{"formula": "cubic AlIn3Pt4Ta4", "sg": "P-43m", "xc": "HSE06", "Hill shear modulus [GPa]": 81.63, "Young's modulus (Voigt–Reuss–Hill average) [GPa]": 213.0, "energy of mixing ΔE_mix (reference states: TaPtAl and TaPtIn, both in space group F-43m) [meV per atom]": 2.371, "Poisson's ratio (Hill)": 0.305, "polycrystalline longitudinal sound velocity [km/s]": 4.676, "polycrystalline transverse sound velocity [km/s]": 2.478}